Calculated properties

calcium manganese selenide CaMnSe3 in No. 87, (110) plane strained biaxially by +1.5% / PBE (remark: not the ground state) / computed E_gap 0.00 eV
Cs2AgBiBr6 (caesium silver bismuth bromide) in No. 123, uniaxial strain ∥ [100]: +1.5% / PET-OMAD-S (machine-learned potential) / elastic strain energy 1.102 meV atom⁻¹ / uniaxial stress (+ tensile, − compressive) 0.629 GPa